Simulation summary

Within HSE06, BaSrSnBiO6 (space group F-43m) (remark: doubtful: it includes the strain energy of another functional's geometry) is found to have an enthalpy of mixing ΔH_mix from the Fm-3m end members Ba2SnBiO6 and Sr2SnBiO6 of 2.189 meV atom⁻¹.